Crystal  Symmetry  Method  Remark  net spin moment [μ_B/atom]
Mn2CrSbS6  C2/m  r2SCAN+rVV10  the magnetic order is undecided  0.50